With DFT (PBEsol), we obtain for rutile SnO2 (+1.2% equibiaxial strain in (001)) a strain-induced change in total energy of 2.726 meV per atom and a direction-averaged in-plane stress σip (positive for tension) of 3.278 GPa.